First-principles data

formula; space group; case; method; result
4H-SiC; P63mc; (10-10) surface, 10.7 Å film, hydrogen-capped; revPBE+D3(BJ); conduction band minimum below the vacuum level 2.32 eV
zinc blende AlP; -; -; CHGNet 0.3.0 (machine-learned potential); average volume per atom 20.9 A^3/atom